First-principles data

crystal; symmetry; system; theory; lowest optical phonon frequency at Γ (imaginary shown as negative) [cm⁻¹]
rutile SnO2; P42/mnm, No. 136; [001] axis strained uniaxially by +0.75%; CHGNet 0.3.0+D3(BJ) (machine-learned potential); 83.97
β-MgCl2; -; +0.5% biaxial strain parallel to (0001); rVV10; 153.5
KScO2; R-3m; +3% uniaxial strain along [1-100], other dimensions held; PET-MAD-S 1.6 (machine-learned potential); 112.9
BC8 Ge; -; -; GFN1-xTB (tight binding); 75.35
LuScN2; C2/m, No. 12; -; PET-OMAD-S (machine-learned potential); 125.1
K2TaSbO6; P4/mmm, No. 123; -; PET-MAD-S 1.6 (machine-learned potential); 35.78
Y2O3; R-3c, No. 167; -; SevenNet-0 (machine-learned potential); 135.5
PbBr2; R-3m, No. 166; -; r2SCAN+rVV10; 65.10
SnBeSe2; R-3m, No. 166; -; PET-OMat-S (machine-learned potential); -123.1
Ag6InPb; P4/mmm, No. 123; -; PET-OMAD-S (machine-learned potential); 50.20
CdAl2S4; Fd-3m, No. 227; with the lattice vectors of ZnAl2S4; GGA-PBEsol; 92.20
Cd3PSb; Pmm2, No. 25; -; PET-MAD-S 1.6 (machine-learned potential); 28.34